Q: What does LDA give for NiRu [P4/mmm]?
A: The bulk elastic modulus is 314 GPa.

Q: What does PET-OMat-S (machine-learned potential) give for ScGaS2Se [P2/m]?
A: The volume is 22.7 Å^3/atom.